Y5Ru2Sb [I4/mcm] was studied in r2SCAN, where its ρλ figure of merit along the worst transport axis equals 29.3 ×10⁻¹⁶ Ω m².